First-principles data

Calculations on Cd2Zn4S3Te3 (P3m1) with DFT-r2SCAN yield an electron effective mass of 0.14 m₀.
Calculations on AsBa₂NSr (P4/mmm) with DFT-PBEsol yield a mean atomic volume of 29 A^3/atom.
With SG4, we obtain for intermetallic TiNiIn (P6̄2m) a mean density of states in a window of roughly ±0.4 eV centred on EF of 0.736 states/eV per atom.
With DFT-r2SCAN, we obtain for Br₅ClCs₂Zr (Cm) a one-third of the trace of the high-frequency dielectric tensor of 3.225 and a mean long-wavelength refractive index of 1.796.
Calculations on barium copper oxide (Ba₂CuO₃) (Immm) (-1.5% (001) biaxial strain) with DFT-HSE06 yield a mean density of states in a window of roughly ±0.2 eV centred on EF of 0.089 states/eV per atom, an E_strained − E_unstrained of 3.655 meV atom⁻¹ and a direction-averaged in-plane stress σip (positive for tension) of -2.331 GPa.
Calculations on magnesium arsenide (MgAs₂) (I4₁22) with rSCAN yield a hole conductivity effective mass (directional harmonic mean) of 0.318 m₀.
Calculations on PbGe3Si (Imm2) (+3% uniaxial strain along [010], other dimensions held) with DFT-PBEsol yield a mean density of states in a window of roughly ±0.2 eV centred on EF of 0.123 states/eV per atom, an E_strained − E_unstrained of 6.456 meV atom⁻¹ and a stress along the uniaxial loading direction (positive for tension) of 2.605 GPa.
Calculations on Ge₂SbTi₃Zr₃ (P6̄2m) with MACE-MPA-0 (machine-learned potential) yield an elastic constant C44 of 95.68 GPa, a polycrystalline Poisson's ratio ν (Hill average) of 0.280, a longitudinal wave speed cL in a polycrystal of 5.895 km/s, a transverse sound velocity vt of the polycrystalline aggregate of 3.261 km/s and a Debye temperature (elastic) of 406.7 K.
With DFT-PBEsol, we obtain for calcium manganese chromium selenide (CaMnCr₄Se₈) (F4̄3m) (-0.5% uniaxial deformation along [111]) a mean atomic volume of 22 A^3/atom.
With r2SCAN+D3(BJ), we obtain for rhombohedral Sb₂Te₃ (R3̄m) (+3.6% [112̄0]/[0001] shear strain) a softest optical mode frequency at q = 0 (negative if unstable) of 45.68 1/cm.
With DFT-r2SCAN, we obtain for Ti2Cr (Cmcm) a mean atomic volume of 15 A^3/atom.
With PET-MAD-S 1.6 (machine-learned potential), we obtain for MgTiF6 (C2/m) (remark: without LO-TO splitting) a highest-frequency Γ mode without LO–TO splitting of 649 1/cm.
With DFT-HSE06, we obtain for intermetallic CoRh₂Pt (I4̄m2) (remark: doubtful) an E_f of -0.2 eV/atom.
Calculations on Al₂SeSi (I4̄2d) with DFT (LDA) yield a mean atomic volume of 23 A^3/atom.
With SCAN0, we obtain for cesium thallium chloride (Cs₂TlCl₃) (Immm) (+0.75% (001) biaxial strain) a calculated Eg (direct) of 6.078 eV.
With DFT-r2SCAN, we obtain for Cs2KCo3Se6 (C2/m) (-2.4% biaxial strain in the (100) plane) (remark: without LO-TO splitting) a highest-frequency Γ mode without LO–TO splitting of 275 1/cm.